According to r²SCAN+rVV10, Tl3YI6 (C2) has a distance between the nearest yttrium and iodine atoms of 3.03 Å and a distance between the nearest thallium and iodine atoms of 3.38 Å. At the DFT-r2SCAN level, potassium cyanide (No. 9) shows a distance between the nearest carbon and nitrogen atoms of 1.17 Å and a distance between the nearest potassium and nitrogen atoms of 2.84 Å. According to DFT-r2SCAN, ScRb2Si4O10F (No. 11) has a distance between the nearest silicon and oxygen atoms of 1.58 Å, a distance between the nearest scandium and oxygen atoms of 2.07 Å, a distance between the nearest scandium and fluorine atoms of 2.09 Å and a distance between the nearest rubidium and oxygen atoms of 2.88 Å. At the r²SCAN+rVV10 level, cupric nitrate (No. 2) shows a distance between the nearest nitrogen and oxygen atoms of 1.22 Å and a distance between the nearest copper and oxygen atoms of 1.97 Å. At the DFT-r2SCAN level, ordered LaIn0.5Ga0.5 (No. 225) shows a distance between the nearest lanthanum and gallium atoms of 3.35 Å and a distance between the nearest lanthanum and indium atoms of 3.35 Å. According to DFT-r2SCAN, CuRh2O6 (Pmn21) has a distance between the nearest rhodium and oxygen atoms of 1.91 Å and a distance between the nearest copper and oxygen atoms of 1.94 Å. According to DFT-r2SCAN, PdMgLa2O6 (No. 14) has a distance between the nearest palladium and oxygen atoms of 2.00 Å, a distance between the nearest magnesium and oxygen atoms of 2.05 Å and a distance between the nearest lanthanum and oxygen atoms of 2.41 Å. At the r²SCAN+U level, CrFeSr2O6 (No. 1) shows a distance between the nearest chromium and oxygen atoms of 1.78 Å, a distance between the nearest iron and oxygen atoms of 1.91 Å and a distance between the nearest strontium and oxygen atoms of 2.61 Å. At the DFT-r2SCAN level, AlZnBaGe2 (No. 119) shows a distance between the nearest aluminum and germanium atoms of 2.59 Å, a distance between the nearest zinc and germanium atoms of 2.59 Å and a distance between the nearest barium and germanium atoms of 3.44 Å. At the DFT-r2SCAN level, SnGa3Pt2Ba2 (No. 8) shows a distance between the nearest platinum and gallium atoms of 2.57 Å, a distance between the nearest platinum and tin atoms of 2.72 Å and a distance between the nearest barium and platinum atoms of 3.30 Å. At the r²SCAN+rVV10 level, C16H20O (P21) shows a distance between the nearest hydrogen and oxygen atoms of 0.99 Å, a distance between the nearest carbon and hydrogen atoms of 1.08 Å and a dNN(C–C) of 1.30 Å. According to DFT-r2SCAN, Pt5FeV4 (No. 123) has a distance between the nearest vanadium and platinum atoms of 2.67 Å, a dNN(Fe–Fe) of 2.69 Å, a dNN(Pt–Pt) of 2.69 Å and a dNN(V–V) of 2.69 Å. According to r²SCAN+rVV10, KCu2InCl8 (P-1) has a distance between the nearest copper and chlorine atoms of 2.27 Å, a distance between the nearest indium and chlorine atoms of 2.49 Å and a distance between the nearest potassium and chlorine atoms of 3.13 Å. At the DFT-r2SCAN level, Ga4RuNi3La2 (No. 115) shows a distance between the nearest nickel and gallium atoms of 2.44 Å, a distance between the nearest ruthenium and gallium atoms of 2.46 Å and a distance between the nearest lanthanum and nickel atoms of 3.19 Å. At the r²SCAN+U level, Mn3O2F4 (No. 2) shows a distance between the nearest manganese and oxygen atoms of 1.88 Å and a distance between the nearest manganese and fluorine atoms of 1.93 Å. At the DFT-r2SCAN level, Al2Ru2SrB (No. 123) shows a distance between the nearest ruthenium and boron atoms of 2.11 Å, a distance between the nearest ruthenium and aluminum atoms of 2.54 Å and a distance between the nearest strontium and boron atoms of 2.87 Å.